Computed values

Task: estimate the r²SCAN+rVV10 result for As and S on each other's sites in anorpiment (As2S3) in P-1 (charge: 0).
Answer: energy to exchange two nearby atoms 1.48 eV

Q: What does r2SCAN give for a pair of As_Ca and Ca_As antisite defects in CaAs2O6 in P-31m, #162 (charge: 0)?
A: The energy to exchange two nearby atoms is 8.32 eV.

Task: estimate the r2SCAN result for a pair of Ca_Nb and Nb_Ca antisite defects in Ca3NbN3 in Cmcm, #63 (charge: 0).
Answer: energy to exchange two nearby atoms 3.05 eV

Task: estimate the r²SCAN+rVV10 result for a pair of Sc_Te and Te_Sc antisite defects in Sc2TeSe2 in Immm, #71 (charge: 0) (remark: ends as another defect, in which an exchanged atom lies far from the site that it was given).
Answer: energy to exchange two nearby atoms 2.12 eV

Q: What does r2SCAN give for a pair of Co_Ni and Ni_Co antisite defects in CoNi3Si4 in P21/m, #11 (charge: 0)?
A: The energy to exchange two nearby atoms is -0.03 eV.

Q: What does r2SCAN give for a pair of Mg_S and S_Mg antisite defects in rock-salt magnesium sulfide in Fm-3m, #225 (charge: 0) (remark: ends as another defect, in which an exchanged atom lies far from the site that it was given)?
A: The energy to exchange two nearby atoms is 10.52 eV.

Task: estimate the r2SCAN result for a pair of Ru_Zn and Zn_Ru antisite defects in Ru9Zn7Sb8 in Fm-3m, #225 (charge: 0).
Answer: energy to exchange two nearby atoms 0.97 eV

Q: What does r2SCAN give for Si and V on each other's sites in V6Si5 in Ibam (charge: 0)?
A: The energy to exchange two nearby atoms is 2.97 eV.